aqueous [ZnCl(OH)(H2O)2], distorted tetrahedral, singlet by ωB97M-V/SMD//B3LYP-D4 with no outer waters → Wiberg bond order of the Zn–Cl bond 0.29, Wiberg bond index (WBI) between Zn and the hydroxo ligand 0.25, Wiberg bond order between Zn and coordinated water 0.10